Relaxed structures from a DFT study of interstitial H at the Sb core of the 30° Shockley partial in AlSb (F-43m)

They can include metastable forms and reference structures, such as a clean host or a free molecule. Learned potentials proposed many of the starting structures, and made any amorphous part.

The defect in the dipole's cell (Al288HSb288, charge +1), relaxed in r2SCAN:
577
Lattice="23.3494 -21.4254 1.0394 22.1577 21.4254 -0.9375 0 0 17.4789" pbc="T T T"
Sb 13.612 10.247 -0.406
Al 16.152 11.127 -0.269
Al 31.298 11.157 -0.33
Sb 18.726 6.681 -0.218
Sb 26.312 6.673 -0.182
Al 21.255 7.562 -0.182
Al 28.828 7.562 -0.239
Sb 21.23 10.24 -0.198
Sb 28.794 10.235 -0.245
Al 23.756 11.127 -0.192
Sb 16.183 13.81 -0.239
Sb 23.763 13.806 -0.153
Al 18.721 14.695 -0.165
Al 26.284 14.702 -0.186
Al 26.388 4 -0.12
Sb 18.793 17.374 -0.068
Sb 26.326 17.38 -0.098
Al 24.007 0.436 0.034
Al 21.331 18.282 -0.046
Sb 14.031 -0.473 0.081
Al 16.511 0.441 0.055
Al 14.109 -3.143 0.294
Al 29.275 -3.119 0.252
Sb 34.465 -3.913 0.414
Al 11.674 -6.786 0.521
Al 34.446 -6.618 0.52
Sb 11.652 -4.148 0.505
Sb 9.138 -7.613 0.642
Al 6.681 -3.124 0.763
Al 37.024 -3.072 0.907
Sb 6.788 -0.434 0.899
Al 4.318 0.474 1.042
Sb 44.894 -0.462 1.164
Al 42.396 0.449 1.235
Sb 4.614 3.141 1.314
Sb 37.197 -0.413 1.377
Al 7.18 4.021 1.372
Sb 7.24 6.7 1.485
Al 37.58 4.078 1.615
Sb 37.624 6.738 1.66
Al 9.794 7.545 1.687
Sb 12.413 3.061 1.803
Sb 35.074 3.253 1.812
Al 32.589 7.624 1.806
Sb 32.57 10.283 1.829
Al 12.345 11.168 1.755
Al 14.947 3.986 1.941
Sb 14.902 6.669 1.861
Sb 30.096 6.681 1.938
Sb 17.426 10.241 1.928
Al 27.53 11.115 1.948
Al 30.163 4.005 2.005
Sb 22.524 6.672 2.011
Al 17.438 7.559 1.953
Al 25.046 7.557 2.002
Sb 25.012 10.231 1.99
Al 19.959 11.125 1.984
Sb 19.978 13.806 2.023
Sb 27.52 13.786 1.986
Al 22.507 14.698 2.04
Sb 32.745 -0.456 2.118
Sb 20.075 3.114 2.061
Sb 27.655 3.108 2.069
Al 22.597 3.998 2.077
Sb 22.565 17.377 2.135
Al 25.09 18.288 2.107
Sb 25.307 -0.457 2.215
Al 12.754 0.427 2.239
Al 20.243 0.444 2.229
Al 27.818 0.435 2.179
Sb 17.74 -0.452 2.271
Sb 20.4 -18.297 2.393
Al 22.921 -17.389 2.351
Sb 22.996 -14.713 2.442
Al 25.525 -13.821 2.448
Al 22.995 -6.687 2.446
Sb 22.932 -4.013 2.369
Al 17.872 -3.124 2.395
Al 25.455 -3.129 2.377
Al 17.975 -13.804 2.506
Sb 17.981 -11.134 2.533
Sb 25.551 -11.143 2.48
Al 28.084 -10.259 2.526
Al 20.498 -10.247 2.483
Sb 20.474 -7.573 2.462
Sb 28.076 -7.58 2.497
Al 15.422 -6.7 2.544
Sb 15.368 -4.028 2.481
Sb 30.568 -4.013 2.478
Al 33.093 -3.08 2.531
Al 30.609 -6.69 2.578
Al 35.056 0.715 2.627
Sb 33.168 -11.182 2.682
Al 12.939 -10.285 2.67
Sb 12.924 -7.626 2.7
Sb 35.716 -7.559 2.736
Al 10.402 -3.309 2.715
Al 7.873 -6.753 2.845
Sb 7.876 -4.093 2.917
Sb 10.429 -0.653 2.948
Al 38.264 -6.707 2.974
Sb 38.325 -4.025 3.069
Al 8.036 0.49 3.096
Al 40.885 -3.148 3.161
Sb 3.087 -0.454 3.223
Al 0.594 0.459 3.291
Sb 41.151 -0.477 3.401
Al 38.652 0.397 3.515
Sb 8.463 3.113 3.567
Sb 38.803 3.097 3.753
Al 11.061 3.9 3.925
Sb 11.067 6.608 3.906
Al 36.37 7.61 3.863
Al 33.873 4.179 4.006
Sb 33.831 6.817 3.998
Al 13.602 7.544 4.021
Sb 13.609 10.242 3.965
Al 31.31 11.137 4.037
Al 28.833 7.567 4.127
Sb 28.797 10.238 4.123
Al 16.147 11.13 4.102
Sb 16.172 13.817 4.134
Sb 16.257 3.106 4.165
Sb 31.429 3.105 4.178
Al 18.787 4 4.227
Al 26.388 3.997 4.247
Sb 18.722 6.676 4.152
Sb 26.318 6.672 4.185
Al 21.251 7.559 4.189
Sb 21.228 10.236 4.171
Al 23.753 11.124 4.178
Sb 23.763 13.803 4.216
Al 18.711 14.695 4.21
Al 26.284 14.696 4.185
Al 31.526 0.409 4.328
Sb 23.875 3.109 4.271
Sb 18.773 17.375 4.314
Sb 26.33 17.376 4.27
Al 21.309 18.281 4.329
Sb 21.539 -0.453 4.407
Sb 29.025 -0.461 4.409
Al 16.462 0.442 4.444
Al 24.043 0.437 4.391
Sb 24.164 -18.288 4.533
Al 26.703 -17.382 4.542
Al 21.663 -3.125 4.545
Sb 13.959 -0.466 4.526
Al 19.144 -17.398 4.591
Sb 26.783 -14.706 4.637
Al 21.735 -13.821 4.632
Sb 24.263 -7.578 4.639
Al 19.213 -6.691 4.65
Sb 19.151 -4.019 4.576
Sb 26.734 -4.021 4.584
Al 29.261 -3.125 4.628
Sb 19.217 -14.72 4.676
Al 29.325 -13.821 4.702
Sb 21.755 -11.143 4.666
Sb 29.361 -11.138 4.725
Al 16.723 -10.254 4.729
Al 24.28 -10.254 4.661
Sb 16.701 -7.585 4.713
Al 26.793 -6.697 4.668
Al 14.108 -3.14 4.669
H 10.677 -0.612 4.667
Sb 14.217 -11.161 4.826
Al 31.904 -10.254 4.842
Sb 31.918 -7.558 4.786
Sb 34.484 -3.91 4.779
Al 11.658 -6.755 4.902
Al 34.452 -6.617 4.886
Sb 11.631 -4.09 4.928
Sb 9.137 -7.624 5.011
Al 6.693 -3.148 5.138
Al 35.111 0.714 5.242
Al 37.064 -3.105 5.256
Sb 6.859 -0.461 5.297
Al 4.369 0.466 5.411
Sb 44.823 -0.46 5.557
Al 42.324 0.45 5.641
Sb 37.428 -0.479 5.723
Sb 4.619 3.138 5.682
Al 7.179 4.019 5.748
Sb 7.241 6.698 5.855
Al 37.604 4.079 5.952
Sb 37.632 6.738 6.029
Sb 35.115 3.23 6.138
Al 9.794 7.546 6.055
Al 12.343 11.169 6.124
Sb 12.393 3.031 6.193
Sb 14.894 6.655 6.232
Al 32.582 7.627 6.211
Sb 32.569 10.282 6.216
Al 14.938 3.967 6.315
Al 30.152 4.008 6.344
Sb 30.089 6.682 6.308
Al 17.432 7.551 6.322
Sb 17.423 10.233 6.295
Al 27.531 11.111 6.319
Sb 20.084 3.115 6.428
Sb 27.647 3.107 6.439
Al 22.604 4 6.446
Sb 22.528 6.674 6.379
Al 25.049 7.556 6.369
Sb 25.012 10.23 6.359
Al 19.956 11.119 6.353
Sb 19.977 13.799 6.39
Sb 27.518 13.782 6.358
Al 22.504 14.693 6.407
Sb 32.96 -0.397 6.476
Sb 22.561 17.372 6.497
Al 25.083 18.285 6.47
Sb 17.791 -0.459 6.6
Sb 25.276 -0.461 6.606
Al 20.281 0.446 6.578
Al 27.777 0.434 6.58
Al 22.907 -17.386 6.725
Sb 22.929 -4.016 6.746
Al 12.683 0.402 6.742
Sb 20.383 -18.296 6.769
Sb 22.989 -14.71 6.813
Al 25.518 -13.813 6.82
Sb 20.474 -7.575 6.839
Al 22.994 -6.69 6.82
Sb 15.392 -4.044 6.833
Sb 30.592 -3.99 6.842
Al 17.89 -3.131 6.756
Al 25.45 -3.132 6.751
Al 17.981 -13.802 6.873
Sb 17.983 -11.133 6.908
Sb 25.551 -11.135 6.85
Al 28.086 -10.25 6.899
Al 20.499 -10.247 6.856
Sb 28.085 -7.569 6.867
Al 15.437 -6.716 6.905
Al 30.621 -6.674 6.945
Al 33.124 -3.046 6.889
Al 12.948 -10.317 7.024
Sb 12.947 -7.667 7.032
Sb 33.167 -11.182 7.051
Sb 35.711 -7.557 7.109
Al 7.873 -6.764 7.216
Al 10.386 -3.297 7.181
Sb 7.866 -4.104 7.305
Al 38.257 -6.703 7.356
Sb 38.306 -4.019 7.467
Al 40.863 -3.137 7.544
Sb 3.08 -0.455 7.561
Al 0.596 0.465 7.633
Al 8 0.482 7.554
Sb 10.377 -0.671 7.768
Sb 41.054 -0.459 7.821
Sb 8.459 3.113 7.945
Al 38.546 0.472 7.972
Sb 38.782 3.146 8.139
Al 36.369 7.604 8.236
Al 11.059 3.917 8.305
Sb 11.064 6.619 8.276
Sb 13.61 10.245 8.332
Al 33.87 4.056 8.352
Sb 33.856 6.725 8.359
Al 13.602 7.549 8.389
Al 31.298 11.142 8.409
Sb 16.276 3.111 8.532
Sb 31.393 3.132 8.538
Sb 18.728 6.683 8.52
Al 28.827 7.557 8.501
Sb 21.229 10.238 8.542
Sb 28.793 10.229 8.495
Al 16.151 11.125 8.47
Al 23.754 11.123 8.548
Sb 16.18 13.809 8.5
Al 31.608 0.47 8.619
Sb 23.875 3.108 8.644
Al 18.799 4.008 8.592
Al 26.388 3.999 8.62
Sb 26.312 6.672 8.557
Al 21.257 7.562 8.557
Sb 23.756 13.801 8.586
Al 18.718 14.693 8.575
Al 26.276 14.691 8.554
Sb 26.303 17.367 8.639
Sb 29.1 -0.451 8.746
Sb 18.787 17.373 8.673
Al 21.322 18.28 8.697
Sb 14.119 -0.491 8.837
Sb 21.511 -0.452 8.796
Al 24.016 0.436 8.778
Al 16.575 0.453 8.776
Sb 24.165 -18.285 8.898
Al 26.703 -17.379 8.908
Al 21.657 -3.125 8.92
Al 19.14 -17.391 8.97
Sb 26.782 -14.704 9.003
Al 21.734 -13.818 9.006
Sb 21.758 -11.141 9.038
Al 24.282 -10.251 9.034
Sb 24.269 -7.575 9.011
Al 19.205 -6.691 9.024
Al 26.798 -6.69 9.037
Sb 19.145 -4.017 8.953
Sb 26.744 -4.013 8.953
Al 14.148 -3.171 9.027
Al 29.274 -3.119 8.992
Sb 19.215 -14.714 9.05
Al 29.326 -13.827 9.074
Sb 29.36 -11.142 9.095
Al 16.715 -10.259 9.102
Sb 16.692 -7.587 9.092
Sb 14.204 -11.158 9.209
Al 31.901 -10.256 9.211
Sb 31.913 -7.56 9.157
Al 11.693 -6.869 9.244
Sb 11.716 -4.24 9.245
Sb 34.465 -3.913 9.154
Al 34.445 -6.618 9.259
Sb 9.14 -7.629 9.379
Al 6.652 -3.148 9.506
Al 37.023 -3.072 9.646
Sb 6.701 -0.455 9.674
Al 4.251 0.489 9.79
Sb 44.874 -0.463 9.915
Al 42.38 0.45 9.982
Sb 37.196 -0.412 10.115
Sb 4.609 3.146 10.055
Al 7.184 4.009 10.131
Sb 7.239 6.691 10.229
Al 37.58 4.079 10.359
Sb 37.625 6.738 10.409
Al 9.792 7.548 10.429
Sb 12.44 3.072 10.546
Al 32.589 7.623 10.547
Al 12.344 11.168 10.494
Sb 35.074 3.253 10.554
Sb 14.91 6.68 10.598
Sb 32.571 10.282 10.572
Sb 10.437 -0.673 10.71
Al 14.968 4 10.681
Al 30.162 4.005 10.746
Sb 30.096 6.681 10.679
Al 17.445 7.566 10.692
Al 25.048 7.559 10.742
Sb 17.429 10.245 10.668
Sb 25.015 10.233 10.729
Al 19.961 11.128 10.724
Al 27.534 11.119 10.687
Sb 27.526 13.79 10.722
Sb 20.08 3.116 10.8
Sb 27.655 3.108 10.81
Al 22.6 4.001 10.816
Sb 22.527 6.675 10.75
Sb 19.978 13.807 10.763
Al 22.506 14.697 10.78
Al 25.085 18.285 10.848
Sb 32.745 -0.456 10.86
Al 27.818 0.436 10.923
Sb 22.561 17.376 10.876
Sb 17.752 -0.451 11.013
Sb 25.307 -0.457 10.962
Al 12.828 0.441 10.953
Al 20.251 0.447 10.972
Sb 20.394 -18.296 11.135
Al 22.913 -17.385 11.094
Sb 22.934 -4.013 11.115
Al 17.884 -3.124 11.135
Al 25.455 -3.128 11.119
Sb 22.992 -14.711 11.183
Al 17.976 -13.804 11.249
Al 25.521 -13.818 11.192
Sb 25.549 -11.141 11.222
Al 20.499 -10.247 11.226
Sb 20.476 -7.574 11.208
Sb 28.075 -7.578 11.238
Al 22.996 -6.687 11.188
Sb 15.386 -4.036 11.225
Sb 30.567 -4.012 11.218
Sb 17.982 -11.134 11.279
Al 28.082 -10.256 11.269
Al 15.427 -6.708 11.284
Al 30.609 -6.69 11.318
Al 33.093 -3.08 11.271
Sb 33.166 -11.18 11.42
Al 12.942 -10.292 11.416
Al 10.413 -3.282 11.357
Al 35.056 0.716 11.367
Sb 12.93 -7.634 11.452
Sb 35.715 -7.558 11.475
Al 7.881 -6.749 11.579
Sb 7.892 -4.087 11.641
Al 38.263 -6.706 11.715
Al 8.168 0.45 11.746
Sb 38.324 -4.025 11.81
Al 40.884 -3.148 11.904
Sb 3.067 -0.458 11.973
Al 0.577 0.462 12.04
Sb 41.144 -0.478 12.148
Al 38.646 0.397 12.26
Sb 8.507 3.081 12.296
Sb 38.802 3.096 12.496
Sb 11.074 6.62 12.64
Al 36.368 7.62 12.61
Al 11.087 3.917 12.67
Al 33.872 4.182 12.747
Sb 33.831 6.82 12.74
Sb 13.612 10.248 12.703
Al 13.609 7.552 12.76
Al 16.15 11.134 12.842
Al 31.312 11.15 12.777
Sb 16.261 3.115 12.906
Sb 31.43 3.106 12.918
Sb 18.725 6.679 12.892
Sb 26.32 6.675 12.925
Al 21.254 7.562 12.928
Al 28.834 7.573 12.867
Sb 21.232 10.24 12.911
Sb 28.8 10.245 12.863
Al 23.757 11.128 12.917
Sb 16.174 13.82 12.874
Al 26.292 14.702 12.923
Sb 23.875 3.111 13.012
Al 18.792 4.003 12.966
Al 26.388 4 12.988
Sb 23.77 13.807 12.954
Al 18.713 14.697 12.951
Sb 26.347 17.381 13.003
Al 24.037 0.439 13.136
Al 31.526 0.41 13.07
Sb 18.776 17.377 13.055
Al 21.313 18.281 13.073
Sb 13.923 -0.467 13.234
Sb 21.532 -0.451 13.157
Sb 29.026 -0.46 13.151
Al 16.431 0.449 13.16
Sb 24.162 -18.287 13.272
Al 19.143 -17.398 13.335
Al 26.702 -17.383 13.286
Sb 19.148 -4.014 13.324
Sb 26.735 -4.02 13.326
Al 21.659 -3.123 13.289
Sb 19.217 -14.719 13.419
Sb 26.783 -14.706 13.378
Al 21.735 -13.82 13.376
Al 29.326 -13.823 13.444
Sb 21.755 -11.143 13.408
Al 24.28 -10.253 13.404
Sb 24.264 -7.577 13.382
Al 19.209 -6.687 13.393
Al 26.793 -6.695 13.409
Al 14.097 -3.137 13.389
Al 29.261 -3.124 13.369
Sb 29.362 -11.139 13.464
Al 16.721 -10.249 13.473
Sb 16.697 -7.58 13.462
Sb 31.918 -7.558 13.526
Sb 34.483 -3.911 13.518
Sb 14.213 -11.149 13.58
Al 31.903 -10.254 13.582
Al 11.639 -6.69 13.614
Al 34.452 -6.617 13.626
Sb 11.597 -4.008 13.622
Sb 9.138 -7.609 13.751
Al 6.714 -3.142 13.87
Al 37.063 -3.105 13.997
Sb 6.949 -0.463 13.971
Al 35.111 0.715 13.982
Al 4.435 0.458 14.109
Sb 44.825 -0.461 14.308
Al 42.324 0.45 14.387
Sb 4.638 3.131 14.411
Sb 37.424 -0.48 14.467
Al 7.203 3.998 14.479
Sb 7.25 6.684 14.584
Al 37.604 4.082 14.694
Sb 37.633 6.741 14.771
Al 9.799 7.546 14.794
Sb 12.412 3.055 14.923
Sb 35.115 3.232 14.877
Al 12.344 11.17 14.864
Sb 14.903 6.669 14.972
Sb 30.091 6.688 15.047
Al 32.583 7.637 14.95
Sb 17.428 10.241 15.035
Sb 32.567 10.295 14.956
Al 14.943 3.984 15.057
Al 30.152 4.012 15.083
Sb 22.529 6.675 15.119
Al 17.438 7.56 15.061
Al 25.05 7.56 15.109
Sb 25.017 10.235 15.098
Al 19.962 11.125 15.092
Al 27.535 11.124 15.059
Sb 19.985 13.804 15.129
Sb 27.53 13.796 15.097
Al 22.513 14.699 15.146
Sb 32.96 -0.396 15.215
Sb 20.079 3.116 15.17
Sb 27.648 3.11 15.179
Al 22.601 4 15.186
Sb 22.579 17.378 15.236
Al 25.106 18.291 15.207
Sb 25.276 -0.46 15.346
Sb 17.741 -0.449 15.342
Al 20.246 0.445 15.317
Al 27.776 0.436 15.32
Al 12.596 0.406 15.4
Sb 20.385 -18.297 15.509
Al 22.909 -17.388 15.467
Sb 22.928 -4.014 15.487
Al 17.866 -3.122 15.494
Al 25.449 -3.13 15.491
Sb 22.991 -14.712 15.554
Al 17.981 -13.8 15.615
Al 25.52 -13.815 15.562
Sb 17.982 -11.13 15.649
Sb 25.552 -11.137 15.591
Al 20.499 -10.245 15.597
Al 28.087 -10.25 15.638
Sb 20.472 -7.572 15.58
Sb 28.086 -7.569 15.606
Al 15.42 -6.696 15.645
Al 22.992 -6.688 15.56
Sb 15.363 -4.024 15.577
Sb 30.593 -3.99 15.582
Al 33.124 -3.046 15.629
Al 30.622 -6.674 15.685
Sb 33.169 -11.182 15.789
Al 12.933 -10.266 15.763
Sb 12.913 -7.602 15.769
Sb 35.712 -7.557 15.848
Al 10.388 -3.128 15.878
Al 7.883 -6.73 15.956
Sb 7.901 -4.07 16.04
Al 38.258 -6.703 16.096
Sb 38.307 -4.019 16.207
Al 8.129 0.458 16.232
Al 40.864 -3.137 16.285
Sb 3.139 -0.45 16.279
Al 0.639 0.459 16.365
Sb 10.473 -0.599 16.554
Sb 41.054 -0.459 16.564
Al 38.547 0.471 16.712
Sb 8.465 3.105 16.68
Sb 38.785 3.145 16.877
Al 11.053 3.913 17.031
Sb 11.068 6.619 17.014
Al 36.365 7.617 16.97
Al 33.87 4.059 17.091
Sb 33.855 6.729 17.097
Al 13.603 7.55 17.129
Sb 16.265 3.106 17.274
Sb 31.394 3.134 17.276
Al 18.789 4.004 17.334
Al 31.609 0.471 17.357
Sb 23.873 3.109 17.384
Sb 21.497 -0.451 17.528
Sb 29.101 -0.451 17.484
Sb 24.177 -18.289 17.634
Al 26.717 -17.389 17.641
Al 19.143 -17.392 17.71
Sb 26.79 -14.711 17.739
Al 21.736 -13.819 17.746
Sb 24.27 -7.575 17.749
Sb 19.131 -4.011 17.688
Sb 26.745 -4.013 17.691
Al 21.646 -3.124 17.657
Sb 19.217 -14.715 17.789
Al 29.332 -13.831 17.802
Sb 21.759 -11.142 17.776
Sb 29.363 -11.145 17.83
Al 24.283 -10.252 17.772
Al 16.711 -10.25 17.84
Sb 16.682 -7.578 17.827
Al 19.197 -6.686 17.761
Al 26.799 -6.69 17.775
Sb 14.196 -11.14 17.936
Sb 31.914 -7.562 17.896
Al 31.903 -10.258 17.95
